low-density a-InGaZnO4 model with ρ = 5.24 g·cm⁻³, Ga atom (bonded to 5 O at 1.86 to 2.09 Å), non-defective cell, melt-quench realization 3
functional: r2SCAN with semicore states
remark: such values missed their lab check; a learned potential made the glass
⁷¹Ga quadrupole coupling constant (C_Q): -11.1 MHz